Computed values

| crystal | space group | case | functional | remark | result |
|---|---|---|---|---|---|
| C54 TiSi2 | Fddd | magnesium replacing titanium, 1 in 12 | DFT (r2SCAN) | - | lattice constant a 4.778 Å; lattice constant b 8.258 Å; lattice constant c 8.586 Å; mean distance from the doped site to its 10 nearest neighbours 2.759 Å; change in volume per atom 1.151 % |
| hexagonal WSi2 | - | bromine replacing silicon, 1 in 18 | r²SCAN+rVV10 | doubtful: it includes the strain energy of another functional's geometry | substitution energy 5.66 eV |
| zirconium titanium molybdenum carbide Zr2TiMoC4 | P-1 | silicon replacing carbon (next to 2 Mo, 1 Ti and 3 Zr), 1 in 16 | r²SCAN+SOC | - | density of states within about 0.4 eV of the Fermi level 0.299 states/eV per atom |
| Rb2PdF3Br | Amm2 | (110) surface, 5.4 Å film | vdW-DF-C09 | doubtful: the cells may differ in a second way, such as a distortion that only some of them made, so their differences needn't come from the stated change | electron affinity 3.57 eV |
| Cs1 O6 Te2 | Fd-3m | neutral vacant oxygen site, 36-atom cell, from the pure elements | MACE-MPA-0 (machine-learned potential) | - | formation energy 1.16 eV |
| tantalum molybdenum chromium nitride TaMo2CrN2 | P4mm | tungsten replacing tantalum, 1 in 4 | DFT-PBEsol | - | lattice constant a 3.015 Å; lattice constant c 7.582 Å; mean distance from the doped site to its 5 nearest neighbours 2.136 Å; change in volume per atom -0.657 % |
| RbKFe2Se4 | C2 | Sb substituting for Se (5-fold site), 1 in 16 | DFT (r2SCAN) | - | lattice constant a 7.454 Å; lattice constant b 12.11 Å; lattice constant c 5.695 Å; mean distance from the doped site to its 2 nearest neighbours 2.557 Å; change in volume per atom 1.115 % |
| Ta4Cr3WN4 | I4mm | - | hybrid DFT (HSE06) | - | bulk modulus 336 GPa |
| VPt5Ni6 | Immm | neutral Ni vacancy (next to 4 Ni, 6 Pt and 2 V), 36-atom cell | hybrid DFT (HSE06) | - | density of states within about 0.4 eV of the Fermi level 0.738 states/eV per atom |
| HfZr2N3 | P-6m2 | neutral Zr-on-Hf antisite, 48-atom cell | hybrid DFT (HSE06) | - | density of states within about 0.4 eV of the Fermi level 0.191 states/eV per atom |
| indium manganese gallium fluoride InMnGaF6 | P312 | (11-20) face, 10.9 Å film | r²SCAN+rVV10 | doubtful: it includes the strain energy of another functional's geometry | surface energy 0.47 J/m2 |
| Ge1 Si3 | P-4m2 | cobalt replacing silicon (site 3 of 4), 1 in 24 | hybrid DFT (HSE06) | - | calculated gap between filled and empty levels 0.000 eV; net spin moment of the cell 1 μB; largest spin moment on one atom 1.506 μB |
| manganese aluminum silicide Mn3Al2Si3 | P-1 | antimony replacing silicon (next to 1 Al and 6 Mn), 1 in 12 | DFT-PBEsol | - | density of states within about 0.4 eV of the Fermi level 0.597 states/eV per atom; spin polarisation near the Fermi level -45.64 %; net spin moment of the cell 10.11 μB; largest spin moment on one atom 1.086 μB |
| Al1 Ga3 I4 S4 | Cm | - | r²SCAN+D3(BJ) | - | mean distance from Ga to its 4 nearest neighbours 2.368 Å; mean distance from Al to its 4 nearest neighbours 2.343 Å |
| AgCu6 | Immm | (100) surface, 6.6 Å film | DFT-PBEsol | doubtful | density of states within about 0.2 eV of the Fermi level 0.289 states/eV per atom |
| CoPt | I41/amd | (101) surface, 10.0 Å film | DFT-PBEsol | - | surface energy 2.90 J/m2 |